According to PBEsol ΔSCF on r2SCAN+rVV10 geometries, an O atom (bonded to C, and to Mo of the surface) of intact adsorbed RuCpEt(CO)2 on O-covered Mo(110) (0.50 ML, threefold sites, 2×1) (coverage 0.89 per nm²) (remark: not checked against measurements) has a core-level O 1s binding-energy shift (relative to O bonded to C in gaseous RuCpEt(CO)2, after adding the adsorbate-free surface's work function) of -2.08 eV.
According to r2SCAN-D4//ωB97X-D3(BJ), the gas-phase electron-impact dissociative ionization GaH(OH) + e⁻ → H⁺ + Ga(OH) + 2e⁻ (remark: not checked against measurements) has a thermochemical threshold Eth(0 K) of 14.81 eV.